Ag2CuNiIn8 (space group P422) was studied in DFT-PBE, where its density of states within about 0.4 eV of the Fermi level equals 0.423 states/eV per atom and its energy of mixing from AgCuIn4 and AgNiIn4 in the I422 structure equals -1.353 meV/atom.

Within PET-MAD-S 1.6 (machine-learned potential), Zn4Se3S (space group P-43m) is found to have a volume of 21.9 Å³ per atom.